Calculated properties

With DFT (LDA), we obtain for $\mathrm{O_{i}}^{0}$ in beta′-MoO$_{3}$ (Mo-rich environment, 32 atoms per supercell) (remark: doubtful: it includes the strain energy of another functional's geometry) a defect formation energy of 3.88 eV.

Calculations on $\mathrm{V_{Cs}}^{0}$ in RbCsH$_{2}$ in R$\bar{3}$m, No. 166 (supercell size: 28 atoms, reference: pure elements) with SCAN (remark: doubtful: it includes the strain energy of another functional's geometry) yield a defect formation energy of 3.01 eV.

Calculations on $\mathrm{V_{Sn}}^{0}$ in rhombohedral SnCdO$_{3}$ (supercell size: 30 atoms, reference: pure elements) with DFT (LDA) (remark: doubtful: it includes the strain energy of another functional's geometry) yield a defect formation energy of 11.39 eV.

With SevenNet-l3i5 (machine-learned potential), we obtain for $\mathrm{V_{O}}^{0}$ in xenotime-type LuPO$_{4}$ (supercell size: 36 atoms, reference: pure elements) a defect formation energy of 4.97 eV.

Calculations on $\mathrm{V_{C}}^{0}$ in WZrC$_{2}$ in R$\bar{3}$m, No. 166 (supercell size: 28 atoms, reference: pure elements) with DFT-PBEsol yield a defect formation energy of 0.27 eV.

With rev-vdW-DF2, we obtain for a neutral vacant Sb site (next to 1 Al, 2 Ga and 1 In) in indium gallium aluminum antimonide In2GaAlSb4 in P1 (32-site supercell, all Δμ = 0 relative to the elemental phases) (remark: doubtful: it includes the strain energy of another functional's geometry) a defect formation energy of 2.28 eV.

Calculations on a neutral Al vacancy (site 2 of 6) in Ta2WMoAl12 in Pmmm (32-atom cell, from the pure elements) with DFT-PBEsol yield a defect formation energy of 1.16 eV.

Calculations on $\mathrm{V_{As}}^{0}$ (site 3 of 3) in AlGa$_{5}$P$_{3}$As$_{3}$ in Pmm2, No. 25 (supercell size: 24 atoms, reference: pure elements) with DFT-PBEsol yield a defect formation energy of 2.83 eV.

With DFT-PBEsol, we obtain for $\mathrm{V_{B}}^{0}$ in RbCsB$_{2}$C$_{14}$ in Cm, No. 8 (supercell size: 36 atoms, reference: pure elements) a defect formation energy of 6.82 eV.

Calculations on $\mathrm{H_{i}}^{0}$ in rutile GeO$_{2}$ in P4$_{2}$/mnm, No. 136 (Ge-rich environment, 24 atoms per supercell) with MS2 (remark: doubtful: it includes the strain energy of another functional's geometry) yield a defect formation energy of 2.01 eV.

Calculations on a neutral W vacancy in NbWS3Te in P3m1 (under +0.8% of biaxial strain in the (0001) plane (on the ordered crystal's own axes), 24-atom cell, from the pure elements) with DFT-PBE (remark: doubtful: it includes the strain energy of another functional's geometry) yield a defect formation energy of 2.85 eV.

With PET-OMAD-S (machine-learned potential), we obtain for $\mathrm{H_{i}}^{0}$ in GaTlPAs in R3m, No. 160 (supercell size: 28 atoms, reference: pure elements) a defect formation energy of 0.61 eV.

With PBE+D3(BJ), we obtain for $\mathrm{Se_{Mo}}^{0}$ (site 2 of 2) in Mo$_{3}$WSe$_{8}$ in P$\bar{6}$m2, No. 187 (supercell size: 36 atoms, reference: pure elements) a defect formation energy of 4.88 eV.

Calculations on $\mathrm{Pt_{i}}^{0}$ in Pt$_{2}$Si$_{3}$ in P6$_{3}$/mmc, No. 194 (Pt-rich environment, 30 atoms per supercell) with PET-MAD-S 1.6 (machine-learned potential) yield a defect formation energy of 0.47 eV.

Calculations on $\mathrm{V_{As}}^{0}$ (next to 4 Sc and 2 Th) in Sc$_{3}$ThAs$_{4}$ in Pm$\bar{3}$m, No. 221 (supercell size: 32 atoms, reference: pure elements) with DFT-PBEsol yield a defect formation energy of 3.22 eV.

With r2SCAN+rVV10, we obtain for $\mathrm{Si_{Ge}}^{0}$ (site 3 of 4) in Ge$_{4}$SiC in P3m1, No. 156 (supercell size: 24 atoms, reference: pure elements) (remark: doubtful: it includes the strain energy of another functional's geometry) a defect formation energy of -0.04 eV.